1. hexagonal B4 Ba1 Rh6 (P6/mmm, no. 191), (30-31) surface: r2SCAN meta-GGA electron work function 3.88 eV